First-principles data

PBEsol+DMFT at 600 K with a fixed double counting gives ScFeGe (space group P6̄2m) (double counting: fixed, kelvin: 600) a DMFT magnetic-ion character of the band-edge states (lesser of the two edge values, 0 if there is no gap or a broad band defines it) of 0.00 %.
DFT (r2SCAN) predicts that Pd₃Te₂ (space group R32) (pH: 0) has a r²SCAN oxygen adsorption potential of 1.02 V, an oxygen electrosorption valency γ (r²SCAN meta-GGA) of -1.8, a potential for electrochemical adsorption of OH at the r²SCAN level of 1.13 V and a r²SCAN electrosorption valence of adsorbed OH of -1.0.